{"formula": "CoSi", "sg": "P213", "case": "free-standing 0.55 nm diameter [110] nanowire, 14 atoms per repeat, as Co7Si7", "xc": "DFT (r2SCAN)", "remark": "partly reconstructed from the ideal cut; magnetic here, unlike the bulk, perhaps spuriously", "max. site magnetic moment [μ_B]": 1.77, "minimum local magnetic moment (negative if antiparallel to the largest) [μ_B]": -0.04, "net magnetic moment per 14-atom cell (sum of atomic moments) [μ_B]": 8.77}
{"formula": "TaAs", "sg": "I4₁md", "case": "free-standing wire, 0.43 nm across and running along [110],, 4 atoms per repeat, as Ta2As2", "xc": "DFT (r2SCAN)", "remark": "magnetic here, unlike the bulk, perhaps spuriously", "max. site magnetic moment [μ_B]": 0.87, "minimum local magnetic moment (negative if antiparallel to the largest) [μ_B]": -0.56, "net magnetic moment per 4-atom cell (sum of atomic moments) [μ_B]": 0.28}
{"formula": "MoP", "sg": "P6̄m2", "case": "suspended (112̄0)-oriented film, 1.13 nm in thickness,, 7 atomic layers", "xc": "RPBE on rescaled r2SCAN geometries", "remark": "functionals differ widely on its moments", "max. site magnetic moment [μ_B]": 0.00}
{"formula": "TiSi", "sg": "Pnma", "case": "free-standing wire, 0.42 nm across and running along [100],, 6 atoms per repeat, as Ti3Si3", "xc": "RPBE on rescaled r2SCAN geometries", "remark": "partly reconstructed from the ideal cut", "max. site magnetic moment [μ_B]": 0.81, "minimum local magnetic moment (negative if antiparallel to the largest) [μ_B]": -0.06, "net magnetic moment per 6-atom cell (sum of atomic moments) [μ_B]": 1.69}
{"formula": "WC", "sg": "P6̄m2", "case": "free-standing wire, 1.19 nm across and running along [101̄0],, 54 atoms per repeat, as W27C27", "xc": "RPBE on rescaled r2SCAN geometries", "max. site magnetic moment [μ_B]": 0.18, "minimum local magnetic moment (negative if antiparallel to the largest) [μ_B]": 0.00, "net magnetic moment per 54-atom cell (sum of atomic moments) [μ_B]": 0.69}
{"formula": "Os", "sg": "P6₃/mmc", "case": "free-standing wire, 0.55 nm across and running along [101̄0],, 8 atoms per repeat", "xc": "DFT (r2SCAN)", "remark": "magnetic here, unlike the bulk, perhaps spuriously; functionals differ widely on its moments; its moments gain little, and may vanish with more k-points; a lower magnetic state may have been missed", "max. site magnetic moment [μ_B]": 0.17, "minimum local magnetic moment (negative if antiparallel to the largest) [μ_B]": 0.00, "net magnetic moment per 8-atom cell (sum of atomic moments) [μ_B]": 0.60}
{"formula": "Rh", "sg": "Fm3̄m", "case": "suspended (100)-oriented film, 0.76 nm in thickness,, 4 atomic layers, with 6.9 F atoms/nm² adsorbed in an ordered layer on the top face", "xc": "RPBE on rescaled r2SCAN geometries", "remark": "functionals differ widely on its moments", "max. site magnetic moment [μ_B]": 0.00}
{"formula": "Ru", "sg": "P6₃/mmc", "case": "suspended (101̄0)-oriented film, 0.7 nm in thickness,, 6 atomic layers, both faces Ru-terminated and cut 0.78 Å above the next layer, with 8.7 N atoms/nm² adsorbed in an ordered layer on the top face", "xc": "PBEsol on rescaled r2SCAN geometries", "remark": "functionals differ widely on its moments", "max. site magnetic moment [μ_B]": 0.22, "minimum local magnetic moment (negative if antiparallel to the largest) [μ_B]": 0.00, "net magnetic moment per 7-atom cell (sum of atomic moments) [μ_B]": 0.31}
{"formula": "Mo", "sg": "Im3̄m", "case": "free-standing wire, 0.75 nm across and running along [100],, 9 atoms per repeat", "xc": "DFT (r2SCAN)", "remark": "magnetic here, unlike the bulk, perhaps spuriously; functionals differ widely on its moments; another spin state competes", "max. site magnetic moment [μ_B]": 0.46, "minimum local magnetic moment (negative if antiparallel to the largest) [μ_B]": -0.28, "net magnetic moment per 9-atom cell (sum of atomic moments) [μ_B]": 0.89}
{"formula": "Co", "sg": "P6₃/mmc", "case": "free-standing wire, 0.58 nm across and running along [0001],, 10 atoms per repeat", "xc": "DFT (PBEsol)", "remark": "a lower magnetic state may have been missed", "max. site magnetic moment [μ_B]": 1.92, "minimum local magnetic moment (negative if antiparallel to the largest) [μ_B]": 1.74, "net magnetic moment per 10-atom cell (sum of atomic moments) [μ_B]": 18.44}
{"formula": "WSi2", "sg": "I4/mmm", "case": "free-standing 1.65 nm diameter [100] nanowire, 51 atoms per repeat, as W17Si34", "xc": "PBEsol on rescaled r2SCAN geometries", "remark": "functionals differ widely on its moments", "max. site magnetic moment [μ_B]": 0.00}
{"formula": "Mo3Al", "sg": "Pm-3n", "case": "free-standing 0.79 nm diameter [100] nanowire, 16 atoms per repeat, as Al4Mo12", "xc": "RPBE on rescaled r2SCAN geometries", "max. site magnetic moment [μ_B]": 0.28, "minimum local magnetic moment (negative if antiparallel to the largest) [μ_B]": -0.04, "net magnetic moment per 16-atom cell (sum of atomic moments) [μ_B]": 1.24}
{"formula": "NaCl", "sg": "Fm-3m", "case": "cleavage on the (111) plane, cut between atomic planes 1.62 Å apart, with Na outermost on one side and Cl on the other", "xc": "DFT (r2SCAN)", "largest local moment μ_max for a cleavage gap opened by 3.6 Å without relaxation [μ_B]": 0.11}
{"formula": "AlN", "sg": "P6₃mc", "case": "brittle cleavage along a (101̄0) sheet of Mg solutes occupying Al lattice sites, wurtzite structure, 1.62 Mg per nm² or 1 per 4 primitive cells of the plane, neutral cell, cut between atomic planes 1.79 Å apart, with Al and N outermost on both sides", "xc": "DFT (r2SCAN)", "largest local moment μ_max for a cleavage gap opened by 0.25 Å without relaxation [μ_B]": 0.39, "largest local moment μ_max for a cleavage gap opened by 0.45 Å without relaxation [μ_B]": 0.42, "largest local moment μ_max for a cleavage gap opened by 0.65 Å without relaxation [μ_B]": 0.45, "largest local moment μ_max for a cleavage gap opened by 0.9 Å without relaxation [μ_B]": 0.48, "largest local moment μ_max for a cleavage gap opened by 1.4 Å without relaxation [μ_B]": 0.52, "largest local moment μ_max for a cleavage gap opened by 2.2 Å without relaxation [μ_B]": 0.55}
{"formula": "Ir", "sg": "Fm3̄m", "case": "free-standing wire, 0.81 nm across and running along [111],, 24 atoms per repeat", "xc": "DFT (r2SCAN)", "remark": "magnetic here, unlike the bulk, perhaps spuriously; functionals differ widely on its moments; another spin state competes", "max. site magnetic moment [μ_B]": 0.60, "minimum local magnetic moment (negative if antiparallel to the largest) [μ_B]": -0.60, "net magnetic moment per 24-atom cell (sum of atomic moments) [μ_B]": 0.00}
{"formula": "RhAl", "sg": "Pm-3m", "case": "free-standing 0.45 nm thick (100) film, 3 atomic layers, both faces Al-terminated", "xc": "DFT (r2SCAN)", "remark": "the relaxation wasn't fully converged; magnetic here, unlike the bulk, perhaps spuriously; functionals differ widely on its moments", "max. site magnetic moment [μ_B]": 0.44, "minimum local magnetic moment (negative if antiparallel to the largest) [μ_B]": 0.08, "net magnetic moment per 3-atom cell (sum of atomic moments) [μ_B]": 0.60}
{"formula": "NbAs", "sg": "I41md", "case": "free-standing 1.77 nm thick (001) film, 12 atomic layers, unlike faces with the top one Nb-terminated", "xc": "RPBE on rescaled r2SCAN geometries", "max. site magnetic moment [μ_B]": 1.04, "minimum local magnetic moment (negative if antiparallel to the largest) [μ_B]": -0.03, "net magnetic moment per 12-atom cell (sum of atomic moments) [μ_B]": 1.06}
{"formula": "IrAl", "sg": "Pm-3m", "case": "free-standing 3.14 nm thick (100) film, 21 atomic layers, both faces Al-terminated", "xc": "DFT (r2SCAN)", "remark": "magnetic here, unlike the bulk, perhaps spuriously", "max. site magnetic moment [μ_B]": 0.20, "minimum local magnetic moment (negative if antiparallel to the largest) [μ_B]": 0.00, "net magnetic moment per 21-atom cell (sum of atomic moments) [μ_B]": 0.86}
{"formula": "TaN", "sg": "P6̄m2", "case": "suspended (0001)-oriented film, 0.43 nm in thickness,, 3 atomic layers, both faces Ta-terminated", "xc": "PBEsol on rescaled r2SCAN geometries", "remark": "functionals differ widely on its moments", "max. site magnetic moment [μ_B]": 0.00}
{"formula": "Nb", "sg": "Im-3m", "case": "free-standing 0.83 nm diameter [110] nanowire, 14 atoms per repeat", "xc": "DFT (r2SCAN)", "remark": "magnetic here, unlike the bulk, perhaps spuriously; functionals differ widely on its moments", "max. site magnetic moment [μ_B]": 0.40, "minimum local magnetic moment (negative if antiparallel to the largest) [μ_B]": -0.12, "net magnetic moment per 14-atom cell (sum of atomic moments) [μ_B]": 1.36}
{"formula": "NiAl", "sg": "Pm3̄m", "case": "free-standing wire, 0.61 nm across and running along [110],, 10 atoms per repeat, as Al5Ni5", "xc": "PBEsol on rescaled r2SCAN geometries", "remark": "functionals differ widely on its moments; its moments gain little, and may vanish with more k-points", "max. site magnetic moment [μ_B]": 0.00}
{"formula": "Pt", "sg": "Fm-3m", "case": "free-standing 0.42 nm thick (110) film, 3 atomic layers", "xc": "r2SCAN on rescaled PBEsol geometries", "max. site magnetic moment [μ_B]": 0.56, "minimum local magnetic moment (negative if antiparallel to the largest) [μ_B]": 0.23, "net magnetic moment per 3-atom cell (sum of atomic moments) [μ_B]": 1.35}
{"formula": "TiAl", "sg": "P4/mmm", "case": "suspended (111)-oriented film, 0.46 nm in thickness,, indices of the four-atom cell, 2 atomic layers", "xc": "PBEsol on rescaled r2SCAN geometries", "remark": "a lower magnetic state may have been missed", "max. site magnetic moment [μ_B]": 0.84, "minimum local magnetic moment (negative if antiparallel to the largest) [μ_B]": 0.00, "net magnetic moment per 4-atom cell (sum of atomic moments) [μ_B]": 1.68}
{"formula": "Si", "sg": "Fd3̄m", "case": "brittle cleavage along a (100) sheet of P solutes occupying Si lattice sites, 1.69 P per nm² or 1 per 4 primitive cells of the plane, neutral cell, cut between atomic planes 1.36 Å apart", "xc": "DFT (r2SCAN)", "largest local moment μ_max for a cleavage gap opened by 1.4 Å without relaxation [μ_B]": 0.06, "largest local moment μ_max for a cleavage gap opened by 2.2 Å without relaxation [μ_B]": 0.13, "maximum local magnetic moment at large rigid separation [μ_B]": 0.22}